Simulation summary

We ran RPA@r2SCAN on SrAgO2 (No. 123) (remark: doubtful: it includes the strain energy of another functional's geometry) and found that its heat of formation is -1.61 eV/atom.

We ran PET-MAD-S 1.6+D3(BJ) (machine-learned potential) on ordered GeS0.5Se1.5 (No. 8) and found that its heat of formation is -0.30 eV/atom.

We ran r2SCAN on Ba4SrN2S2 (No. 12) and found that its heat of formation is -1.34 eV/atom.

We ran HSE06 on ZnFeSb (P4/nmm) (remark: doubtful: a missing or small moment may come from starting with too little spin, or none) and found that its heat of formation is 0.40 eV/atom.

When Ga3AlNSb3 (No. 25) is calculated with r2SCAN, the heat of formation is 0.03 eV/atom.

We ran HSE06 on ScYAl2N4 (No. 10) and found that its heat of formation is -1.49 eV/atom.

When CoV (No. 221) is calculated with RPA@PBEsol (remark: doubtful: it includes the strain energy of another functional's geometry), the heat of formation is -0.10 eV/atom.

When Zr2VC3 (No. 139) is calculated with LDA, the heat of formation is -0.65 eV/atom.

When CsKPbF6 (P3m1) is calculated with r2SCAN, the heat of formation is -2.62 eV/atom.

We ran r2SCAN+D3(BJ)-ATM on La3NOS2 (No. 12) (remark: doubtful: it includes the strain energy of another functional's geometry) and found that its heat of formation is -2.71 eV/atom.

We ran AM05 on Hg4SSeTe2 (I-42m) and found that its heat of formation is -0.16 eV/atom.

We ran r2SCAN+rVV10 on Li4Pd4Ge (No. 139) and found that its heat of formation is -0.44 eV/atom.